Simulation summary

formula & symmetry & functional & remark & mixing enthalpy with respect to P21/m Ga$_{2}$PAs and P21/m Al$_{2}$PAs [meV per atom] \\
\hline
ordered Al$_{0.25}$Ga$_{0.75}$P$_{0.5}$As$_{0.5}$ & No. 2 & DFT (LDA) & doubtful: it includes the strain energy of another functional's geometry & -5.266 \\